Formula & System & Functional & Remark & Result \\
\hline
4H-SiC(0001) surface with one OH group bonded to each topmost Si & reaction O-H* + Ru(PhEt)(Et-chd) → O-Ru(Et-chd)(PhEt·H)* (Ru(PhEt)(Et-chd) = (1-ethyl-1,4-cyclohexadiene)(ethylbenzene)ruthenium), lateral cell area 0.98 nm², under 10 Pa of gas & transition-state theory on rev-vdW-DF2//r²SCAN+rVV10 & this method missed its lab check on sticking probabilities; a lower path may exist; crowded by its periodic images; on the hexagonally stacked one of this polytype's two terraces; with estimated vibrations & log10 of the first-order rate constant for reaction of the adsorbed species, in s⁻¹, at 250 °C -9.1 \\
β-phase Si3N4 (0001) facet with areal densities [Si-H] = 6.0 nm⁻² and [NH] = 6.0 nm⁻² & reaction Si-H* + Ru(dmbd)(CO)3 → Si-Ru(CO)3(dmbd·H)* (Ru(dmbd)(CO)3 = tricarbonyl(2,3-dimethylbutadiene)ruthenium), lateral cell area 1.50 nm², under 10 Pa of gas & transition-state theory on optB88-vdW//r²SCAN+rVV10 & r2SCAN+rVV10 missed its lab check on sticking probabilities; with estimated vibrations & log10 of the first-order rate constant for reaction of the adsorbed species, in s⁻¹, at 250 °C -5.8 \\
bare Co(0001) & reaction Hf(NEtMe)4 → Hf(NEtMe)3* + NEtMe* (Hf(NEtMe)4 = tetrakis(ethylmethylamido)hafnium), 1.47 nm² cell, gas at 10 Pa & transition-state theory on rev-vdW-DF2//r²SCAN+rVV10 & this method missed its lab check on sticking probabilities; from a constrained structure, not a true saddle; with estimated vibrations & log10 of the first-order rate constant for reaction of the adsorbed species, in s⁻¹, at 250 °C 12.8 \\
Mo (110), bare & reaction Mo(CO)6 → Mo(CO)6* (between the inhibitors) at a full inhibitor layer of pyridine (bound by pyridine → C5H4N* + ½ H2; 4.6 per nm²), less one molecule per cell,, lateral cell area 1.54 nm², under 10 Pa of gas & transition-state theory on rev-vdW-DF2//r²SCAN+rVV10 & not checked against measurements; from a constrained structure, not a true saddle; the top may be a constrained point on the way into the layer; with estimated vibrations & log10 of the first-order rate constant for reaction of the adsorbed species, in s⁻¹, at 250 °C 8.6 \\
OH-terminated a-MoO3 (4.1 OH/nm²) as a model for molybdenum native oxide & reaction [C5H4N]H* + Ru(EtCp)2 → [C5H4N]Ru(EtCp)* + EtCpH (Ru(EtCp)2 = bis(ethylcyclopentadienyl)ruthenium) at a full inhibitor layer of pyridine (bound by pyridine → C5H4N* + H*; 2.0 per nm²), less one molecule per cell,, lateral cell area 1.46 nm², under 10 Pa of gas & transition-state theory on HSE06-D3(BJ)//r²SCAN+rVV10 & not checked against measurements; a structure isn't fully relaxed; from a constrained structure, not a true saddle; one patch of a glass that a learned potential made; with estimated vibrations & log10 of the first-order rate constant for reaction of the adsorbed species, in s⁻¹, at 250 °C -20.5 \\
a-HfO2 (6.7 OH/nm²) & reaction O-H* + LaCp3 → O-La(C5H5)2* + CpH (LaCp3 = tris(cyclopentadienyl)lanthanum) at a full inhibitor layer of aniline (bound by aniline + OH* → C6H6N* + H2O; 4.2 per nm²), less one molecule per cell,, lateral cell area 1.19 nm², under 10 Pa of gas & transition-state theory on optB88-vdW//r²SCAN+rVV10 & not checked against measurements; a surface atom is drawn up, over an unknown barrier; an unconfirmed saddle; one patch of a glass that a learned potential made; with estimated vibrations & log10 of the first-order rate constant for reaction of the adsorbed species, in s⁻¹, at 250 °C -4.0 \\
Cu (100), bare & reaction Hf(NMe2)4 → Hf(NMe2)3* + NMe2* (Hf(NMe2)4 = tetrakis(dimethylamido)hafnium) at a full inhibitor layer of butanethiol (bound by BuSH → C4H9S* + ½ H2; 5.9 per nm²), lateral cell area 1.01 nm², under 10 Pa of gas & transition-state theory on rev-vdW-DF2//r²SCAN+rVV10 & not checked against measurements; a surface atom is drawn up, over an unknown barrier; from a constrained structure, not a true saddle; its electronic state is in doubt; with estimated vibrations & log10 of the first-order rate constant for reaction of the adsorbed species, in s⁻¹, at 250 °C -26.5 \\
a-SiO2 (4.1 OH/nm²) & reaction O-[C3H9Si]* + AlH3(NMe3) → O-AlH2(NMe3)* + [C3H9Si]H (AlH3(NMe3) = trihydrido(trimethylamine)aluminium) at a full inhibitor layer of (dimethylamino)trimethylsilane (bound by SiMe3(NMe2) + H* → SiC3H9* + C2H7N; 2.8 per nm²), lateral cell area 1.45 nm², under 10 Pa of gas & transition-state theory on rev-vdW-DF2//r²SCAN+rVV10 & not checked against measurements; one patch of a glass that a learned potential made; the slab has a lower form; with estimated vibrations & log10 of the first-order rate constant for reaction of the adsorbed species, in s⁻¹, at 250 °C 1.0 \\
Cu2O(100) terminated by 5.6 bridging OH per nm² (native Cu oxide model) with the chemisorbed product of MoO2Br2 at O-H*, namely O-MoO2Br*, after HBr is eliminated & reaction MoO2Br* + H2 → MoHOBr(OH)*, lateral cell area 1.43 nm², under 10 Pa of gas & transition-state theory on HSE06-D3(BJ)//r²SCAN+rVV10 & not checked against measurements; a lower path may exist; its electronic state is in doubt; the path was followed in a higher electronic state; with estimated vibrations & log10 of the first-order rate constant for reaction of the adsorbed species, in s⁻¹, at 250 °C -4.1 \\
a-Al2O3 (7.2 OH/nm²) & reaction O-[C8H11O2Si]* + MoO2Cl2 → O-MoOCl2(O[C8H11O2Si])* at a full inhibitor layer of trimethoxy(phenyl)silane (bound by SiPh(OMe)3 + H* → SiC8H11O2* + CH4O; 1.8 per nm²), lateral cell area 1.11 nm², under 10 Pa of gas & transition-state theory on HSE06-D3(BJ)//r²SCAN+rVV10 & not checked against measurements; a higher saddle may lie on the way; an unconfirmed saddle; one patch of a glass that a learned potential made; the slab has a lower form; with estimated vibrations & log10 of the first-order rate constant for reaction of the adsorbed species, in s⁻¹, at 400 °C 10.2 \\
bare Ru(0001) & reaction RuO4 → RuO4* (between the inhibitors) at a full inhibitor layer of butanoic acid (bound by nPrCOOH → C4H7O2* + ½ H2; 6.3 per nm²), 1.57 nm² cell, gas at 10 Pa & transition-state theory on rev-vdW-DF2//r²SCAN+rVV10 & not checked against measurements; from a constrained structure, not a true saddle; the adsorbed precursor is ionized, so this holds only at about one per cell; the inhibitors move aside, over an unknown barrier; the top may be a constrained point on the way into the layer; with estimated vibrations & log10 of the first-order rate constant for reaction of the adsorbed species, in s⁻¹, at 250 °C -13.7 \\
W (110), bare & reaction Al(iBu)3 → C12H26Al* + H* (by C-H scission; Al(iBu)3 = triisobutylaluminium) at a full inhibitor layer of aniline (bound by aniline → C6H6N* + ½ H2; 2.7 per nm²), lateral cell area 1.48 nm², under 10 Pa of gas & transition-state theory on optB88-vdW//r²SCAN+rVV10 & not checked against measurements; with estimated vibrations & log10 of the first-order rate constant for reaction of the adsorbed species, in s⁻¹, at 250 °C -4.7 \\
clean (100) surface of TiN & reaction [C6H6N]* + Ru(chd)(CO)3 → [C6H6N]Ru(chd)(CO)2* + CO (Ru(chd)(CO)3 = tricarbonyl(1,3-cyclohexadiene)ruthenium) at a full inhibitor layer of aniline (bound by aniline → C6H6N* + ½ H2; 4.5 per nm²), lateral cell area 1.78 nm², under 10 Pa of gas & transition-state theory on optB88-vdW//r²SCAN+rVV10 & not checked against measurements; from a constrained structure, not a true saddle; with estimated vibrations & log10 of the first-order rate constant for reaction of the adsorbed species, in s⁻¹, at 250 °C -34.6 \\
amorphous WO3 with 4.1 OH per nm² (a model of tungsten's native oxide) & reaction O-H* + MoO2Cl2 → O-MoO2Cl* + HCl at a full inhibitor layer of butylphosphonic acid (bound by BuPO3H2 + OH* → PC4H10O3* + H2O; 1.4 per nm²), less one molecule per cell,, 1.46 nm² cell, gas at 10 Pa & transition-state theory on ωB97M-V//r²SCAN+rVV10 & not checked against measurements; a lower path may exist; from a constrained structure, not a true saddle; one patch of a glass that a learned potential made; the constraint may raise the top; with estimated vibrations & log10 of the first-order rate constant for reaction of the adsorbed species, in s⁻¹, at 400 °C 7.7 \\
hydroxylated hexagonal La2O3(0001) (10.0 OH/nm²) & reaction O-H* + HfCl4 → O-HfCl3* + HCl at a full inhibitor layer of aniline (bound by aniline + OH* → C6H6N* + H2O; 3.3 per nm²), lateral cell area 1.20 nm², under 10 Pa of gas & transition-state theory on HSE06-D3(BJ)//r²SCAN+rVV10 & not checked against measurements; from a constrained structure, not a true saddle; the slab has a lower form; the surface has many forms, and lower ones may exist; with estimated vibrations & log10 of the first-order rate constant for reaction of the adsorbed species, in s⁻¹, at 250 °C 2.4 \\
silicon (100)-(2×1) surface in which every dimer carries one OH group and one hydrogen atom (OH always on the same side of the row) & reaction Si-H* + Ru(tmm)(CO)3 → Si-Ru(CO)3(tmm·H)* (Ru(tmm)(CO)3 = tricarbonyl(trimethylenemethane)ruthenium) at a full inhibitor layer of (dimethylamino)trimethylsilane (bound by SiMe3(NMe2) + H* → SiC3H9* + C2H7N; 3.4 per nm²), less one molecule per cell,, lateral cell area 1.18 nm², under 10 Pa of gas & transition-state theory on rev-vdW-DF2//r²SCAN+rVV10 & not checked against measurements; its electronic state is in doubt; with estimated vibrations & log10 of the first-order rate constant for reaction of the adsorbed species, in s⁻¹, at 250 °C -15.1 \\
hydroxylated monoclinic ZrO2(-111), with 4.5 bridging OH per nm² & reaction O-H* + Ru(cymene)(chd) → O-Ru(cymene)(chd·H)* (Ru(cymene)(chd) = (1,3-cyclohexadiene)(p-cymene)ruthenium), 1.33 nm² cell, gas at 10 Pa & transition-state theory on HSE06-D3(BJ)//r²SCAN+rVV10 & r2SCAN+rVV10 missed its lab check on sticking probabilities; a lower path may exist; the saddle may be that of another motion; with estimated vibrations & log10 of the first-order rate constant for reaction of the adsorbed species, in s⁻¹, at 250 °C 2.3 \\
pristine cubic TaN(100), distorted & reaction Ru(dmbd)(CO)3 → C9H9O3Ru* + H* (by C-H scission, with the H going to the surface's N; Ru(dmbd)(CO)3 = tricarbonyl(2,3-dimethylbutadiene)ruthenium), lateral cell area 1.54 nm², under 10 Pa of gas & transition-state theory on optB88-vdW//r²SCAN+rVV10 & r2SCAN+rVV10 missed its lab check on sticking probabilities; a structure isn't fully relaxed; includes a rearrangement of the surface; its electronic state is in doubt; the adsorbed molecule has a nearly broken bond; the ideal slab's distortion is peculiar to this cell; with estimated vibrations & log10 of the first-order rate constant for reaction of the adsorbed species, in s⁻¹, at 250 °C -3.4 \\
Rh (111), bare & reaction MoOCl4 → MoCl4* + O*, lateral cell area 0.99 nm², under 10 Pa of gas & transition-state theory on rev-vdW-DF2//r²SCAN+rVV10 & this method missed its lab check on sticking probabilities; a lower path may exist; a lower, reacted state exists; its electronic state is in doubt; r2SCAN+rVV10's magnetism here may be an artefact; with estimated vibrations & log10 of the first-order rate constant for reaction of the adsorbed species, in s⁻¹, at 250 °C 4.0 \\
Ge(100)-(2×1), with one H on each dimer atom & reaction AsH3 → AsH2* + H*, 1.28 nm² cell, gas at 10 Pa & transition-state theory on ωB97M-V//r²SCAN+rVV10 & r2SCAN+rVV10 missed its lab check on sticking probabilities; with estimated vibrations & log10 of the first-order rate constant for reaction of the adsorbed species, in s⁻¹, at 250 °C -11.0 \\
a-Ta2O5 (4.7 OH/nm²) & reaction O-[C5H13O2Si]* + MoCl5 → O-MoCl4* + [C5H13O2Si]Cl at a full inhibitor layer of trimethoxy(propyl)silane (bound by Si(nPr)(OMe)3 + H* → SiC5H13O2* + CH4O; 1.6 per nm²), lateral cell area 1.27 nm², under 10 Pa of gas & transition-state theory on rev-vdW-DF2//r²SCAN+rVV10 & not checked against measurements; an unconfirmed saddle; one patch of a glass that a learned potential made; the slab has a lower form; with estimated vibrations & log10 of the first-order rate constant for reaction of the adsorbed species, in s⁻¹, at 400 °C 0.1 \\